First-principles data

Ru(0001), with a full layer of H in fcc hollows, F atom (in HF, which has no bond to the surface; bonded to H) of reacted XeF2 (split into Xe (with no bond to the surface), F (on Ru) and HF (with H from the slab, with no bond to the surface)), coverage 0.99 per nm²; PBEsol ΔSCF on r2SCAN+rVV10 geometries (remark: not checked against measurements; other products may be lower); F 1s BE shift (after adding the work function of the surface without adsorbates, reference: F attached to Xe in XeF₂ vapor) -0.83 eV
α-cristobalite SiO₂(101) with 4.9 Q³ silanols/nm², F atom (bonded to B; F-B 1.37 Å; one of 2 alike) of intact adsorbed BF3, surface concentration Γ = 0.61 nm⁻²; HSE06 ΔSCF on r2SCAN+rVV10 geometries (remark: not checked against measurements); F 1s binding energy shift relative to F bonded to B in gas-phase BF₃ -2.52 eV
bare Al(111) surface, F atom (in CF; bonded to C) of reacted CF2 (split into CF (on Al) and F (on Al)), surface concentration Γ = 0.91 nm⁻²; PBEsol ΔSCF on r2SCAN+rVV10 geometries (remark: not checked against measurements; other products may be lower); F 1s BE shift (after adding the work function of the surface without adsorbates, reference: F attached to C in CF₂ vapor) -6.21 eV
pristine surface of amorphous InGaZnO₄, F atom (bonded to Zn and In of the surface) of reacted NF3 (split into NO (with O from the slab, on O), F (on In and Zn) and 2 × F (on Ga)), surface concentration Γ = 0.86 nm⁻²; r2SCAN ΔSCF on r2SCAN+rVV10 geometries (remark: not checked against measurements; one small patch, and a learned potential made the glass; other products may be lower); F 1s binding energy shift relative to F bonded to N in gas-phase NF₃ -3.92 eV; F 1s BE shift, initial-state part (reference: F bonded to N in gas-phase NF₃) -1.90 eV; final-state effect on the F 1s core-electron binding energy shift from F bonded to N in gaseous NF₃ -2.02 eV
zinc(II) oxide, (S_O–F_O) defect complex, charge +1, atom: F with 4 Zn at 2.16 to 2.17 Å, part of the defect; PBEsol ΔSCF on r2SCAN geometries (remark: such values missed their lab check, which had only other elements); F 1s core-level binding energy shift relative to substitutional F on the O site in charge state +1 -0.02 eV
Mo(110) with one threefold-site O atom per two top-layer Mo atoms (2×1 periodicity), F atom (bonded to 3 Mo of the surface; one of 2 alike) of reacted XeF2 (split into Xe (with no bond to the surface) and 2 × F (on Mo)), surface concentration Γ = 0.89 nm⁻²; PBEsol ΔSCF on r2SCAN+rVV10 geometries (remark: not checked against measurements; other products may be lower); F 1s BE shift (after adding the work function of the surface without adsorbates, reference: F attached to Xe in XeF₂ vapor) -1.85 eV
clean α-Al₂O₃(0001), F atom (bonded to W, and to Al of the surface; F-W 2.09 Å, F-surface Al 1.80 Å) of intact adsorbed WF6, surface concentration Γ = 0.73 nm⁻²; r2SCAN ΔSCF on r2SCAN+rVV10 geometries (remark: not checked against measurements; partly dissociated, with a bond stretched by over 18%; at best metastable, as a reacted form is lower; a bond of the surface opens); F 1s binding energy shift relative to F bonded to W in gas-phase WF₆ -1.74 eV; F 1s BE shift, initial-state part (reference: F bonded to W in gas-phase WF₆) -1.09 eV; final-state effect on the F 1s core-electron binding energy shift from F bonded to W in gaseous WF₆ -0.65 eV
hydroxylated monoclinic HfO2(-111), with 2.3 terminal OH and 2.3 bridging OH per nm², F atom (bonded to C; one of 3 alike) of intact adsorbed CF4, coverage 0.76 per nm²; HSE06 ΔSCF on r2SCAN+rVV10 geometries (remark: not checked against measurements); F 1s binding energy shift relative to F bonded to C in gas-phase CF₄ -0.73 eV
bare Si(100), with buckled dimers (p(2×2)), F atom (bonded to Si of the surface; one of 2 alike) of reacted F2 (split into 2 × F (on Si)), coverage 0.85 per nm²; PBEsol ΔSCF on r2SCAN+rVV10 geometries (remark: not checked against measurements; other products may be lower); F 1s CLS vs. F-bonded F in gas-phase F₂ -6.49 eV
(0001) surface of 4H-SiC with every top-layer Si atom terminated by a single OH, F atom (bonded to Si of the surface; accepting an H bond from O) of reacted F2 (split into F (on Si) and HF (with H from the slab, with no bond to the surface)), surface concentration Γ = 1.02 nm⁻²; r2SCAN ΔSCF on r2SCAN+rVV10 geometries (remark: not checked against measurements; an idealized termination; other products may be lower); F 1s CLS vs. F-bonded F in gas-phase F₂ -5.90 eV; F 1s core-level shift in the initial-state approximation (referenced to F bonded to F in gas-phase F₂) -3.22 eV; final-state relaxation contribution to the F 1s chemical shift referenced to F bonded to F in the free F₂ molecule -2.68 eV
β-Si₃N₄(0001) (6.0 NH₂/nm², 6.0 NH/nm²), F atom (in F2Si; bonded to Si; one of 2 alike) of reacted SiF2 (turned into F2H2NSi (with NH2 from the slab, on Si)), surface concentration Γ = 0.67 nm⁻²; PBEsol ΔSCF on r2SCAN+rVV10 geometries (remark: not checked against measurements; other products may be lower); F 1s binding energy shift relative to F bonded to Si in gas-phase SiF₂ -3.07 eV
hydrogen-passivated Si₀.₅Ge₀.₅(100)-2×1 surface (one H on each dimer atom), F atom (in F2N; bonded to N; one of 2 alike) of reacted NF3 (split into F2N (on Ge) and F (on Si)), surface concentration Γ = 0.82 nm⁻²; HSE06 ΔSCF on r2SCAN+rVV10 geometries (remark: not checked against measurements; one random arrangement of the alloy; other products may be lower; less sure, as electrons probably drifted into a level that the hole pulls down); F 1s binding energy shift relative to F bonded to N in gas-phase NF₃ -4.47 eV